First-principles data

amorphous InGaZnO4 (cooled at 3 K/ps), defect-free, quenched sample 5
functional: LAK ΔSCF on r²SCAN geometries
remark: such values missed their lab check; a learned potential made the glass
change in the mean binding-energy difference O 1s less In 3d (relative to crystalline In2O3): 0.18 eV
change in the mean binding-energy difference O 1s less Ga 2p (relative to crystalline β-Ga2O3): -0.20 eV
change in the mean binding-energy difference O 1s less Zn 2p (relative to crystalline ZnO): -0.13 eV